DFT results

r²SCAN predicts that SiTe (R3m) has a cell volume per atom of 25.3 Å³/atom.
r²SCAN predicts that AlGa2N3 (Cmc2_1) has a formation enthalpy of -0.97 eV/atom.
r2SCAN+rVV10 gives AuPtLa (Pmma) a modulus of rigidity (G) of 27 GPa and an elastic modulus of 75 GPa.
r2SCAN+rVV10 gives BiBaO2Cl (Cmcm) a cell volume per atom of 21.6 Å³/atom.